Computed values

We ran DFT (r2SCAN) on Ca$_2$Cu$_4$Ga$_3$Ge (P$\bar{4}$m2, tetragonal) and found that its ⟨q$_{Bader}$⟩(Ca) is 1.41 e, its ⟨q$_{Bader}$⟩(Cu) is -0.46 e, its ⟨q$_{Bader}$⟩(Ga) is -0.18 e and its ⟨q$_{Bader}$⟩(Ge) is -0.43 e. We ran r2SCAN+rVV10 on BaBi2F12 (P1) and found that its electron effective mass m* is 1.30 m_e.